DFT results

Task: estimate the rVV10 result for Sn2GeSiO8 (space group P2/m, #10).
Answer: orientationally averaged effective hole mass (harmonic average) 1.446 m_e

Q: What does PBE give for TiSiO4 (space group Cmmm, #65)?
A: The orientationally averaged effective hole mass (harmonic average) is 1.768 m_e.

Task: estimate the PBE result for Ge2ScBiSeTe4 (space group Cm, #8).
Answer: orientationally averaged effective hole mass (harmonic average) 0.234 m_e and highest Γ-point phonon frequency of the simulation cell 207.8 1/cm

Q: What does GLLB-SC give for an isolated sheet of ordered GaSe0.5S0.5?
A: The orientationally averaged effective hole mass (harmonic average) is 3.100 m_e.

Q: What does r²SCAN+D3(BJ) give for a sheet of HfTiS4 (space group C2/c) (2 layers)?
A: The orientationally averaged effective hole mass (harmonic average) is 0.224 m_e.

Q: What does r²SCAN give for an isolated sheet of Ga8Te3SeS4?
A: The orientationally averaged effective hole mass (harmonic average) is 0.203 m_e.

Q: What does r²SCAN+D3(BJ) give for CdZn3S2O2 (space group Amm2, #38)?
A: The orientationally averaged effective hole mass (harmonic average) is 0.467 m_e, the highest Γ-point phonon frequency of the simulation cell is 535.7 1/cm and the mixing energy relative to CdZn3O4 and CdZn3S4 in the Amm2 structure is 5.291 meV per atom.

Task: estimate the rVV10 result for an isolated sheet of alpha-GeSe (space group Pnma, #62) (3 ML).
Answer: orientationally averaged effective hole mass (harmonic average) 0.302 m_e

Task: estimate the r²SCAN result for an isolated sheet of ZrSn2Se5S.
Answer: orientationally averaged effective hole mass (harmonic average) 0.344 m_e and alloy formation energy referenced to the corresponding ZrSn2S6 and ZrSn2Se6 sheets -9.759 meV per atom

Q: What does PBE+D3(BJ) give for Sb8Te5S7 (space group Pm)?
A: The orientationally averaged effective hole mass (harmonic average) is 0.437 m_e.

Task: estimate the TPSS result for ordered InSe0.75S0.25 (space group Cm, #8).
Answer: orientationally averaged effective hole mass (harmonic average) 0.223 m_e

Task: estimate the r²SCAN result for LuGaO3 (space group R3c, #161).
Answer: orientationally averaged effective hole mass (harmonic average) 4.302 m_e, VRH shear modulus G 75.41 GPa, VRH-averaged elastic modulus E 195.8 GPa, elastic constant C11 329.9 GPa, elastic constant C12 170.3 GPa and elastic constant C13 91.86 GPa

Q: What does r²SCAN+D3(BJ) give for tetradymite Bi2Te2S?
A: The orientationally averaged effective hole mass (harmonic average) is 0.197 m_e.

Q: What does r²SCAN+rVV10 give for an isolated sheet of CrPS4 (space group C2/m, #12) (2 ML)?
A: The orientationally averaged effective hole mass (harmonic average) is 0.907 m_e and the maximum site-projected spin moment is 2.971 μ_B.

Task: estimate the PBEsol result for Ba4I7Cl (space group Pm) (remark: doubtful).
Answer: orientationally averaged effective hole mass (harmonic average) 0.987 m_e

Task: estimate the TPSS result for BiSbSe2Te (space group R3m).
Answer: orientationally averaged effective hole mass (harmonic average) 0.133 m_e